Computed values

| Formula | Symmetry | Case | Method | Result |
|---|---|---|---|---|
| intermetallic ScTiCu₄Al₂ | Fddd | neutral titanium on the aluminum site (Ti_Al), 32-atom cell | DFT-PBEsol | density of states within about 0.4 eV of the Fermi level 0.498 states/eV per atom |
| yttrium cobalt aluminum germanide (Y₂Co₃AlGe₄) | P4̄m2 | - | DFT-PBEsol | density of states within about 0.4 eV of the Fermi level 0.674 states/eV per atom; largest spin moment on one atom 0.000 μB |
| intermetallic Mg₂Au₄CuSn | R3̄m | - | r2SCAN+SOC | density of states within about 0.4 eV of the Fermi level 0.281 states/eV per atom |
| yttrium palladium germanide (Y₂Pd₅Ge₂) | P4/mmm | - | DFT (LDA) | density of states within about 0.4 eV of the Fermi level 0.364 states/eV per atom |